Relaxed structures from a DFT study of Si substituting for Al at the metastable form of the coincidence interface of Al-terminated θ-CuAl2(001) with Ta-terminated WC-type TaN(0001)

They can include metastable forms and reference structures, such as a clean host or a free molecule. Learned potentials proposed many of the starting structures, and made any amorphous part.

A periodic cell (Al61Cu31N45SiTa60), relaxed in r2SCAN with the first 48 atoms held:
198
Lattice="6.0007 6.0007 0 -12.0015 6.0007 0 -0.606 -0.1212 23.9864" pbc="T T T"
Cu -1.66 2.664 0.039
Cu 0.031 4.351 0.043
Al -8.391 5.079 0.221
Al -3.814 6.517 0.208
Al -0.982 6.486 0.233
Al 1.763 6.913 0.218
Al -7.09 9.76 0.18
Al -3.794 3.675 0.252
Al -6.525 7.131 0.318
Al -4.448 9.22 0.32
Al 0.665 2.027 0.424
Al 2.387 4.179 0.419
Al 4.504 6.298 0.414
Al -0.2 8.895 1.339
N -9.244 5.205 20.308
N -4.458 6.418 20.344
N -7.236 7.208 20.335
N -5.248 9.198 20.336
N -0.849 2.811 20.407
N -3.647 3.6 20.357
N -6.449 4.395 20.377
N 1.171 4.793 20.398
N -1.64 5.608 20.356
N -12.043 5.995 20.354
N 3.167 6.791 20.399
N 0.359 7.603 20.383
N -10.034 8.004 20.353
N -2.434 8.411 20.378
N -8.046 10.007 20.364
Ta -4.007 1.992 21.831
Ta -2.058 4.021 21.84
Ta -4.83 4.807 21.794
Ta -7.667 5.622 21.779
Ta -0.032 5.969 21.827
Ta -10.415 6.375 21.762
Ta -2.847 6.792 21.793
Ta -8.406 8.381 21.798
Ta -3.663 9.628 21.781
Ta -6.42 10.367 21.802
Ta -1.217 1.165 21.878
Ta 0.796 3.179 21.876
Ta 2.786 5.175 21.927
Ta -5.641 7.603 21.858
Ta -0.816 8.777 21.917
Cu -6.507 4.689 23.848
Cu -2.725 8.471 23.845
Cu -11.469 5.581 23.948
Cu -9.609 7.434 23.943
Cu -5.776 10.893 1.929
Cu -2.819 2.021 1.967
Cu -5.274 5.327 2.05
Cu 0.671 5.531 1.982
Cu -8.235 8.467 1.957
Cu -2.586 8.024 2.062
Al -1.286 3.987 2.463
Al -9.673 6.348 2.534
Al -0.541 1.189 3.006
Al 1.494 3.239 3.035
Al -7.683 4.409 3.21
Al -4.509 9.197 3.24
Al -3.199 5.97 3.345
Al -6.468 7.26 3.252
Al -7.646 10.347 3.335
Al -4.524 3.228 3.368
Al 2.527 6.205 3.403
Al -0.482 7.29 3.398
Cu -2.434 2.317 4.335
Cu 0.449 5.213 4.342
Cu -8.577 8.153 4.313
Cu -5.463 11.275 4.273
Cu -5.513 5.267 4.401
Cu -2.519 8.267 4.447
Al -0.371 3.195 5.531
Al 4.478 6.236 5.545
Al -10.564 7.24 5.509
Al -4.549 7.306 5.522
Al -6.542 9.179 5.472
Al -6.505 3.243 5.568
Al -3.375 4.335 5.634
Al 2.502 4.258 5.58
Al -7.594 6.154 5.611
Al 1.468 7.373 5.646
Al -3.468 10.298 5.595
Al -1.582 6.278 5.708
Cu -2.385 2.281 6.738
Cu 0.512 5.296 6.738
Cu -8.591 8.204 6.742
Cu -5.546 11.242 6.7
Cu -5.427 5.271 6.756
Cu -2.566 8.339 6.97
Al -4.98 8.97 7.622
Al -0.378 7.509 7.823
Al -7.673 10.307 7.828
Al -1.516 4.403 7.934
Al -0.278 1.265 7.982
Al -4.327 3.274 7.973
Al -7.273 4.247 8.008
Al -9.481 6.159 8.012
Al 2.509 6.341 8.068
Al -3.478 6.369 8.089
Al -6.687 7.058 8.067
Al 1.466 3.428 8.156
Cu -2.247 2.325 9.095
Cu 0.268 5.635 9.107
Cu -3.305 9.728 9.09
Cu -5.538 10.954 9.079
Cu -5.303 5.168 9.154
Cu -8.532 8.314 9.182
Al -3.729 3.577 10.748
Al -7.848 10.149 10.727
Al -6.709 4.339 10.837
Al -1.589 5.499 10.759
Al -4.379 6.482 10.847
Al 3.132 6.768 10.842
Al -7.135 7.083 10.78
Al 0.345 7.528 10.788
Al -10.327 7.876 10.761
Al -5.173 9.2 10.814
Al 1.338 4.591 10.856
Al -9.397 5.332 10.872
Al -2.413 8.307 10.864
Cu -0.171 0.144 11.009
Si -0.953 2.661 11.013
Ta -4.057 1.974 13.091
Ta 0.746 3.183 13.111
Ta -2.055 3.984 13.085
Ta -4.847 4.784 13.1
Ta 2.766 5.181 13.1
Ta -7.649 5.601 13.086
Ta -0.037 5.969 13.132
Ta -10.448 6.398 13.143
Ta -2.829 6.771 13.111
Ta -5.639 7.6 13.08
Ta -8.452 8.405 13.067
Ta -0.834 8.776 13.103
Ta -3.626 9.591 13.14
Ta -6.427 10.39 13.119
Ta -1.262 1.182 13.167
N -0.859 2.8 14.589
N -3.659 3.594 14.568
N -6.452 4.397 14.564
N 1.157 4.788 14.584
N -9.25 5.203 14.579
N -1.645 5.593 14.578
N -12.053 5.997 14.592
N -4.45 6.399 14.564
N 3.137 6.791 14.595
N -7.253 7.212 14.551
N 0.349 7.587 14.577
N -10.049 8.011 14.573
N -2.44 8.388 14.575
N -5.242 9.202 14.574
N -8.047 9.994 14.565
Ta -1.25 1.195 16.036
Ta -4.048 1.992 16.021
Ta 0.754 3.196 16.027
Ta -2.047 3.993 16.019
Ta -4.844 4.793 16.007
Ta 2.754 5.193 16.027
Ta -7.642 5.598 16.002
Ta -0.043 5.991 16.024
Ta -10.445 6.399 16.016
Ta -2.842 6.792 16.014
Ta -5.643 7.596 16.002
Ta -8.443 8.398 16.002
Ta -0.841 8.793 16.016
Ta -3.64 9.594 16.011
Ta -6.445 10.396 16.015
N -0.847 2.8 17.485
N -3.646 3.596 17.472
N -6.444 4.395 17.463
N 1.156 4.798 17.486
N -9.243 5.2 17.454
N -1.644 5.597 17.474
N -12.051 6.002 17.471
N -4.446 6.399 17.46
N 3.153 6.798 17.488
N -7.243 7.201 17.452
N 0.355 7.598 17.479
N -10.047 8.006 17.466
N -2.439 8.398 17.467
N -5.245 9.198 17.458
N -8.049 10.002 17.468
Ta -1.242 1.199 18.947
Ta -4.042 1.994 18.936
Ta 0.758 3.199 18.945
Ta -2.041 3.997 18.931
Ta -4.842 4.796 18.916
Ta 2.76 5.197 18.948
Ta -7.638 5.596 18.901
Ta -0.038 5.998 18.936
Ta -10.443 6.401 18.903
Ta -2.839 6.799 18.917
Ta -5.64 7.598 18.909
Ta -8.441 8.4 18.911
Ta -0.839 8.797 18.939
Ta -3.637 9.597 18.904
Ta -6.443 10.399 18.915

A slab (Al61Cu31N45SiTa60), relaxed in r2SCAN with the first 48 atoms held:
198
Lattice="6.0007 6.0007 0 -12.0015 6.0007 0 0 0 35.87" pbc="T T F"
N 1.967 2.003 13.746
N -9.244 5.205 13.701
N -1.64 5.608 13.749
N 5.959 5.995 13.748
N -4.458 6.418 13.737
N -7.236 7.208 13.728
N -5.248 9.198 13.729
N -0.849 2.811 13.8
N -3.647 3.6 13.75
N 3.955 4.006 13.758
N -6.449 4.395 13.77
N 1.171 4.793 13.791
N 3.167 6.791 13.792
N 0.359 7.603 13.777
N -2.434 8.411 13.771
Ta -2.058 4.021 15.233
Ta -4.83 4.807 15.187
Ta -7.667 5.622 15.172
Ta -0.032 5.969 15.22
Ta -10.415 6.375 15.155
Ta -2.847 6.792 15.186
Ta 1.994 7.993 15.224
Ta -8.406 8.381 15.191
Ta -3.663 9.628 15.174
Ta -6.42 10.367 15.196
Ta -1.217 1.165 15.271
Ta 0.796 3.179 15.269
Ta 2.786 5.175 15.32
Ta -5.641 7.603 15.251
Ta -0.816 8.777 15.311
Cu -6.507 4.689 17.241
Cu -2.725 8.471 17.238
Cu -9.609 7.434 17.337
Cu -5.468 11.582 17.341
Cu -2.266 2.542 17.418
Cu -0.575 4.23 17.422
Al -4.4 3.554 17.631
Al -8.997 4.958 17.6
Al -4.42 6.395 17.588
Al -1.588 6.365 17.612
Al 1.157 6.792 17.597
Al -7.696 9.639 17.56
Al -7.13 7.01 17.697
Al -5.054 9.099 17.7
Al 0.059 1.906 17.804
Al 1.781 4.058 17.799
Al 3.898 6.176 17.794
Al -0.806 8.773 18.719
Si 1.108 4.857 4.555
Ta -1.228 1.188 6.526
Ta 0.756 3.182 6.493
Ta -2.029 3.997 6.499
Ta -4.829 4.79 6.506
Ta 2.78 5.206 6.494
Ta -7.643 5.612 6.496
Ta -0.071 6.033 6.498
Ta -10.445 6.393 6.514
Ta -2.855 6.813 6.512
Ta -5.652 7.604 6.497
Ta 1.965 7.99 6.5
Ta -8.453 8.415 6.497
Ta -0.85 8.817 6.514
Ta -3.644 9.605 6.503
Ta -6.432 10.406 6.515
N 1.962 1.998 7.988
N -0.85 2.8 7.996
N -3.637 3.598 7.969
N 3.964 4 7.99
N -6.443 4.405 7.978
N 1.155 4.806 7.966
N -9.243 5.204 7.977
N -1.655 5.605 7.993
N 5.958 6.003 7.992
N -4.445 6.404 7.978
N 3.161 6.812 7.997
N -7.248 7.209 7.969
N 0.357 7.617 7.994
N -2.445 8.407 7.982
N -5.244 9.205 7.978
Ta -1.24 1.2 9.423
Ta 0.761 3.202 9.409
Ta -2.038 3.999 9.41
Ta -4.837 4.797 9.404
Ta 2.761 5.201 9.411
Ta -7.636 5.599 9.396
Ta -0.038 6.001 9.409
Ta -10.438 6.4 9.406
Ta -2.838 6.798 9.408
Ta -5.638 7.598 9.398
Ta 1.963 8 9.412
Ta -8.439 8.4 9.402
Ta -0.835 8.799 9.412
Ta -3.636 9.598 9.4
Ta -6.439 10.399 9.409
N -9.24 5.201 10.849
N 1.957 2.008 10.861
N -0.841 2.804 10.879
N -3.64 3.599 10.869
N 3.956 4.006 10.865
N -6.44 4.399 10.862
N 1.16 4.802 10.876
N -1.638 5.602 10.869
N 5.956 6.004 10.866
N -4.442 6.402 10.859
N 3.159 6.801 10.88
N -7.241 7.203 10.852
N 0.36 7.602 10.874
N -2.437 8.402 10.865
N -5.241 9.201 10.854
Ta -1.239 1.201 12.338
Ta 0.76 3.201 12.334
Ta -2.038 3.999 12.323
Ta -4.839 4.797 12.31
Ta 2.762 5.2 12.338
Ta -7.637 5.597 12.296
Ta -0.035 6 12.327
Ta -10.441 6.402 12.295
Ta -2.837 6.801 12.311
Ta -5.639 7.6 12.304
Ta 1.962 7.997 12.329
Ta -8.439 8.402 12.305
Ta -0.837 8.799 12.334
Ta -3.636 9.598 12.297
Ta -6.441 10.401 12.308
Cu -3.45 1.913 19.342
Cu 0.041 5.401 19.345
Cu -8.818 8.34 19.326
Cu -6.391 10.779 19.317
Cu -5.927 5.173 19.446
Cu -3.222 7.878 19.439
Al -1.902 3.858 19.82
Al -10.275 6.223 19.872
Al -1.156 1.062 20.374
Al 0.878 3.102 20.386
Al -8.315 4.27 20.594
Al -7.072 7.102 20.648
Al -5.152 9.039 20.624
Al 3.75 4.203 20.737
Al -3.883 5.824 20.732
Al 1.894 6.058 20.745
Al -5.185 3.077 20.764
Al -1.132 7.127 20.754
Cu -3.098 2.166 21.695
Cu -0.21 5.051 21.694
Cu -9.186 8.013 21.651
Cu -6.074 11.13 21.661
Cu -6.154 5.096 21.826
Cu -3.16 8.105 21.807
Al 0.805 1.137 22.846
Al -1.086 3.037 22.893
Al 1.853 4.109 22.909
Al 3.84 6.083 22.905
Al -7.093 9.029 22.922
Al -8.194 6.025 23.002
Al -5.191 7.107 23.009
Al 0.777 7.158 22.991
Al -1.14 9.084 23.031
Al -4.1 10.147 22.988
Al -4.117 4.172 23.081
Al -2.214 6.06 23.051
Cu -3.137 2.1 24.092
Cu -0.175 5.08 24.118
Cu -9.177 8.085 24.055
Cu -6.158 11.111 24.074
Cu -3.189 8.089 24.211
Cu -6.174 5.089 24.278
Al 3.789 4.121 25.215
Al -10.124 6.045 25.247
Al 1.899 6.02 25.236
Al -1.126 1.109 25.338
Al 0.776 3.013 25.25
Al -2.232 4.132 25.317
Al -7.154 7.139 25.342
Al -5.251 9.073 25.305
Al -5.202 3.046 25.386
Al -8.218 4.134 25.437
Al -1.103 7.14 25.376
Al -4.165 6.025 25.462
Cu -3.116 2.055 26.539
Cu -9.172 8.085 26.51
Cu -6.166 11.118 26.518
Cu -0.201 5.052 26.587
Cu -3.224 8.086 26.611
Cu -6.161 5.128 26.857
Cu 3.538 5.772 27.221
Al -1.006 2.904 27.521
Al -8.409 5.977 27.543
Al 0.863 1.083 27.586
Al 1.819 4.072 27.578
Al -2.25 5.91 27.579
Al 0.908 7.001 27.586
Al -5.616 7.573 27.638
Al -1.059 8.892 27.73
Al -7.453 9.441 27.754
Al -4.315 10.135 27.793
Al -4.295 3.623 27.883
Al -4.438 5.779 29.153
Al -3.221 8.095 29.172

A slab (Al62Cu31N45Ta60), relaxed in r2SCAN with the first 48 atoms held:
198
Lattice="6.0007 6.0007 0 -12.0015 6.0007 0 0 0 35.87" pbc="T T F"
N 1.967 2.003 13.746
N -9.244 5.205 13.701
N -1.64 5.608 13.749
N 5.959 5.995 13.748
N -4.458 6.418 13.737
N -7.236 7.208 13.728
N -5.248 9.198 13.729
N -0.849 2.811 13.8
N -3.647 3.6 13.75
N 3.955 4.006 13.758
N -6.449 4.395 13.77
N 1.171 4.793 13.791
N 3.167 6.791 13.792
N 0.359 7.603 13.777
N -2.434 8.411 13.771
Ta -2.058 4.021 15.233
Ta -4.83 4.807 15.187
Ta -7.667 5.622 15.172
Ta -0.032 5.969 15.22
Ta -10.415 6.375 15.155
Ta -2.847 6.792 15.186
Ta 1.994 7.993 15.224
Ta -8.406 8.381 15.191
Ta -3.663 9.628 15.174
Ta -6.42 10.367 15.196
Ta -1.217 1.165 15.271
Ta 0.796 3.179 15.269
Ta 2.786 5.175 15.32
Ta -5.641 7.603 15.251
Ta -0.816 8.777 15.311
Cu -6.507 4.689 17.241
Cu -2.725 8.471 17.238
Cu -9.609 7.434 17.337
Cu -5.468 11.582 17.341
Cu -2.266 2.542 17.418
Cu -0.575 4.23 17.422
Al -4.4 3.554 17.631
Al -8.997 4.958 17.6
Al -4.42 6.395 17.588
Al -1.588 6.365 17.612
Al 1.157 6.792 17.597
Al -7.696 9.639 17.56
Al -7.13 7.01 17.697
Al -5.054 9.099 17.7
Al 0.059 1.906 17.804
Al 1.781 4.058 17.799
Al 3.898 6.176 17.794
Al -0.806 8.773 18.719
Ta -1.244 1.205 6.514
Ta 0.756 3.206 6.514
Ta -2.042 4.003 6.514
Ta -4.841 4.802 6.507
Ta 2.757 5.206 6.515
Ta -7.642 5.603 6.5
Ta -0.041 6.003 6.515
Ta -10.445 6.406 6.503
Ta -2.84 6.802 6.507
Ta -5.642 7.604 6.5
Ta 1.959 8.003 6.515
Ta -8.445 8.406 6.504
Ta -0.84 8.802 6.508
Ta -3.642 9.604 6.5
Ta -6.445 10.406 6.504
N 1.955 2.007 7.98
N -0.843 2.805 7.99
N -3.642 3.603 7.987
N 3.955 4.007 7.981
N -6.442 4.402 7.979
N 1.157 4.805 7.99
N -9.245 5.205 7.973
N -1.641 5.603 7.987
N 5.955 6.007 7.98
N -4.442 6.403 7.978
N 3.157 6.805 7.991
N -7.245 7.206 7.973
N 0.358 7.604 7.988
N -2.441 8.404 7.979
N -5.245 9.206 7.974
Ta -1.239 1.2 9.416
Ta 0.762 3.2 9.416
Ta -2.037 3.998 9.415
Ta -4.837 4.797 9.406
Ta 2.762 5.2 9.417
Ta -7.637 5.598 9.396
Ta -0.036 5.998 9.416
Ta -10.44 6.4 9.399
Ta -2.836 6.798 9.406
Ta -5.638 7.599 9.397
Ta 1.964 7.998 9.416
Ta -8.439 8.401 9.401
Ta -0.836 8.798 9.41
Ta -3.637 9.599 9.396
Ta -6.439 10.401 9.402
N -9.241 5.202 10.846
N 1.957 2.007 10.859
N -0.841 2.802 10.879
N -3.64 3.599 10.87
N 3.957 4.005 10.863
N -6.441 4.398 10.861
N 1.161 4.802 10.88
N -1.638 5.602 10.87
N 5.955 6.005 10.86
N -4.441 6.402 10.858
N 3.16 6.801 10.881
N -7.241 7.203 10.851
N 0.36 7.602 10.875
N -2.436 8.402 10.861
N -5.242 9.202 10.851
Ta -1.239 1.201 12.338
Ta 0.761 3.2 12.337
Ta -2.038 3.999 12.325
Ta -4.84 4.798 12.311
Ta 2.762 5.199 12.34
Ta -7.637 5.597 12.295
Ta -0.035 6 12.329
Ta -10.441 6.402 12.293
Ta -2.837 6.801 12.311
Ta -5.639 7.6 12.303
Ta 1.962 7.997 12.33
Ta -8.439 8.402 12.305
Ta -0.837 8.799 12.333
Ta -3.636 9.598 12.295
Ta -6.44 10.401 12.306
Cu -8.834 8.355 19.326
Cu -6.396 10.782 19.322
Cu -3.438 1.893 19.357
Cu -5.918 5.176 19.434
Cu 0.043 5.403 19.36
Cu -3.216 7.892 19.435
Al -1.894 3.84 19.804
Al -10.283 6.231 19.879
Al -1.158 1.065 20.394
Al 0.875 3.105 20.401
Al -8.32 4.267 20.589
Al -7.096 7.102 20.622
Al -5.157 9.043 20.623
Al 3.744 4.212 20.745
Al -3.863 5.823 20.699
Al -5.165 3.077 20.753
Al 1.892 6.054 20.779
Al -1.118 7.137 20.762
Cu -3.102 2.147 21.736
Cu -0.211 5.05 21.722
Cu -9.192 8.017 21.657
Cu -6.077 11.135 21.67
Cu -6.153 5.103 21.793
Cu -3.157 8.101 21.794
Al 0.8 1.138 22.858
Al -1.092 3.027 22.921
Al 1.858 4.112 22.941
Al -5.197 7.141 22.93
Al -7.098 9.046 22.917
Al -4.091 4.144 23.041
Al -8.203 6.025 22.974
Al -2.216 6.037 23.032
Al 3.845 6.083 22.955
Al 0.786 7.15 23.044
Al -1.138 9.082 22.988
Al -4.09 10.148 22.986
Cu -9.17 8.068 24.061
Cu -6.141 11.11 24.093
Cu -3.123 2.093 24.173
Cu -6.162 5.085 24.195
Cu -0.18 5.056 24.158
Cu -3.156 8.11 24.198
Al 0.755 2.965 25.243
Al 3.81 4.106 25.209
Al -4.133 6.075 25.227
Al -5.168 3.036 25.326
Al -10.098 6.012 25.255
Al 1.885 6.016 25.309
Al -7.119 7.146 25.295
Al -1.1 7.113 25.312
Al -5.191 9.076 25.308
Al -1.155 1.058 25.434
Al -8.191 4.136 25.427
Al -2.219 4.122 25.366
Cu -9.151 8.034 26.503
Cu -6.098 5.083 26.624
Cu -3.109 8.042 26.632
Cu -6.113 11.068 26.571
Cu -3.17 2.083 26.69
Cu -0.216 5.111 26.667
Cu 3.578 5.617 27.255
Al -0.94 2.878 27.521
Al -5.431 7.399 27.547
Al 0.91 1.034 27.621
Al 1.786 3.901 27.616
Al -3.34 5.348 27.654
Al -8.129 6.197 27.742
Al -7.307 9.226 27.658
Al -4.205 10.129 27.743
Al 1.42 6.521 28.003
Al -4.97 3.161 28.069
Al -1.177 6.976 28.082
Al -1.623 9.617 28.276
Al -5.761 5.395 29.261
Al -3.428 7.763 29.264

A slab (Al61Cu31N45SiTa60), relaxed in r2SCAN with the first 48 atoms held:
198
Lattice="6.0007 6.0007 0 -12.0015 6.0007 0 0 0 35.87" pbc="T T F"
N 1.967 2.003 13.746
N -9.244 5.205 13.701
N -1.64 5.608 13.749
N 5.959 5.995 13.748
N -4.458 6.418 13.737
N -7.236 7.208 13.728
N -5.248 9.198 13.729
N -0.849 2.811 13.8
N -3.647 3.6 13.75
N 3.955 4.006 13.758
N -6.449 4.395 13.77
N 1.171 4.793 13.791
N 3.167 6.791 13.792
N 0.359 7.603 13.777
N -2.434 8.411 13.771
Ta -2.058 4.021 15.233
Ta -4.83 4.807 15.187
Ta -7.667 5.622 15.172
Ta -0.032 5.969 15.22
Ta -10.415 6.375 15.155
Ta -2.847 6.792 15.186
Ta 1.994 7.993 15.224
Ta -8.406 8.381 15.191
Ta -3.663 9.628 15.174
Ta -6.42 10.367 15.196
Ta -1.217 1.165 15.271
Ta 0.796 3.179 15.269
Ta 2.786 5.175 15.32
Ta -5.641 7.603 15.251
Ta -0.816 8.777 15.311
Cu -6.507 4.689 17.241
Cu -2.725 8.471 17.238
Cu -9.609 7.434 17.337
Cu -5.468 11.582 17.341
Cu -2.266 2.542 17.418
Cu -0.575 4.23 17.422
Al -4.4 3.554 17.631
Al -8.997 4.958 17.6
Al -4.42 6.395 17.588
Al -1.588 6.365 17.612
Al 1.157 6.792 17.597
Al -7.696 9.639 17.56
Al -7.13 7.01 17.697
Al -5.054 9.099 17.7
Al 0.059 1.906 17.804
Al 1.781 4.058 17.799
Al 3.898 6.176 17.794
Al -0.806 8.773 18.719
Ta -1.244 1.205 6.514
Ta 0.756 3.206 6.514
Ta -2.042 4.003 6.514
Ta -4.841 4.802 6.507
Ta 2.757 5.206 6.515
Ta -7.642 5.603 6.5
Ta -0.041 6.003 6.515
Ta -10.445 6.406 6.503
Ta -2.84 6.802 6.507
Ta -5.642 7.604 6.5
Ta 1.959 8.003 6.515
Ta -8.445 8.406 6.504
Ta -0.84 8.802 6.508
Ta -3.642 9.604 6.5
Ta -6.445 10.406 6.504
N 1.955 2.007 7.98
N -0.843 2.804 7.99
N -3.642 3.603 7.987
N 3.955 4.007 7.981
N -6.442 4.402 7.979
N 1.157 4.805 7.99
N -9.245 5.205 7.973
N -1.641 5.603 7.987
N 5.955 6.007 7.98
N -4.442 6.403 7.978
N 3.157 6.805 7.991
N -7.245 7.206 7.974
N 0.358 7.604 7.989
N -2.441 8.404 7.979
N -5.245 9.206 7.974
Ta -1.239 1.199 9.416
Ta 0.762 3.2 9.416
Ta -2.037 3.998 9.415
Ta -4.837 4.797 9.406
Ta 2.762 5.2 9.417
Ta -7.637 5.598 9.396
Ta -0.036 5.998 9.416
Ta -10.44 6.4 9.399
Ta -2.836 6.798 9.406
Ta -5.638 7.599 9.397
Ta 1.964 7.998 9.416
Ta -8.439 8.401 9.401
Ta -0.836 8.798 9.41
Ta -3.637 9.599 9.396
Ta -6.439 10.401 9.402
N -9.241 5.201 10.847
N 1.957 2.007 10.859
N -0.841 2.802 10.879
N -3.64 3.599 10.87
N 3.957 4.005 10.863
N -6.441 4.398 10.861
N 1.161 4.802 10.88
N -1.638 5.602 10.87
N 5.955 6.005 10.86
N -4.441 6.402 10.858
N 3.16 6.801 10.881
N -7.241 7.203 10.851
N 0.36 7.602 10.876
N -2.437 8.402 10.862
N -5.242 9.202 10.852
Ta -1.239 1.201 12.338
Ta 0.761 3.2 12.337
Ta -2.038 3.999 12.325
Ta -4.84 4.797 12.311
Ta 2.762 5.199 12.34
Ta -7.637 5.597 12.295
Ta -0.035 6 12.329
Ta -10.441 6.402 12.293
Ta -2.837 6.801 12.311
Ta -5.639 7.6 12.303
Ta 1.962 7.996 12.33
Ta -8.439 8.402 12.305
Ta -0.837 8.799 12.333
Ta -3.636 9.598 12.296
Ta -6.441 10.4 12.306
Cu -3.458 1.913 19.337
Cu 0.062 5.397 19.349
Cu -8.83 8.347 19.341
Cu -6.387 10.787 19.327
Cu -5.927 5.194 19.435
Cu -3.232 7.892 19.435
Al -1.912 3.877 19.812
Al -10.275 6.238 19.893
Al -1.157 1.062 20.374
Al 0.889 3.118 20.406
Al -8.299 4.302 20.595
Al -7.082 7.124 20.637
Al -5.149 9.071 20.64
Al -3.847 5.813 20.702
Al 1.927 6.052 20.748
Al -1.117 7.127 20.738
Al -5.178 3.1 20.752
Al 3.772 4.202 20.756
Cu -3.066 2.191 21.675
Cu -0.178 5.068 21.715
Cu -9.18 8.035 21.7
Cu -6.058 11.161 21.691
Cu -6.135 5.139 21.803
Cu -3.144 8.124 21.78
Al 0.819 1.149 22.921
Al -1.065 3.068 22.923
Al 1.883 4.14 22.933
Al 3.865 6.109 22.911
Al -4.075 4.202 23.041
Al -8.178 6.06 23.016
Al -2.174 6.066 23.036
Al -5.182 7.164 22.965
Al 0.811 7.193 22.969
Al -7.077 9.094 22.974
Al -1.099 9.114 22.967
Al -4.087 10.192 23.001
Cu -3.119 2.148 24.093
Cu -0.129 5.115 24.149
Cu -9.153 8.122 24.112
Cu -3.128 8.128 24.136
Cu -6.124 5.15 24.231
Cu -6.134 11.135 24.173
Al 1.913 6.122 25.219
Al -1.134 1.143 25.258
Al -5.14 3.097 25.335
Al 0.783 3.059 25.313
Al -8.177 4.188 25.342
Al -2.143 4.151 25.333
Al 3.796 4.171 25.27
Al -10.125 6.071 25.348
Al -7.063 7.206 25.346
Al -1.039 7.223 25.317
Al -4.055 6.092 25.36
Al -5.164 9.135 25.358
Cu -9.159 8.106 26.503
Cu -3.099 8.148 26.505
Cu -0.089 5.18 26.624
Cu -3.057 2.126 26.658
Cu -6.118 5.168 26.706
Cu -6.216 11.168 26.749
Al 3.261 5.664 27.503
Al 0.762 7.352 27.5
Al -4.04 4.24 27.587
Al -7.027 9.007 27.591
Cu -0.955 1.339 27.722
Al -8.15 6.051 27.678
Al -2.1 6.239 27.743
Al -5.068 7.18 27.736
Al -4.11 10.075 27.723
Al -1.152 9.169 27.775
Al 1.412 3.66 27.934
Al -1.437 3.632 27.971
Al -10.7 6.738 28.038
Si -8.888 8.149 29.035
Al -3.122 8.162 29.285
